crystal; symmetry; case; functional; remark; result
HZO (HfZrO4); P-4m2; -; BLYP; -; volume 11.9 Å³ per atom
hafnium nickel arsenide Hf5Ni9As7; Amm2; -; PBE; -; magnetic moment 0.00 μB per atom
MnFePd6 intermetallic; P4/mmm; -; MS2; doubtful: it includes the strain energy of another functional's geometry; formation energy -0.22 eV per atom
lead zirconate (PbZrO3); Amm2; -0.8% biaxial strain in the (010) plane; PET-OMat-S (machine-learned potential); -; "energy relative to the unstrained cell 1.178 meV/atom; mean in-plane stress, positive in tension -1.634 GPa"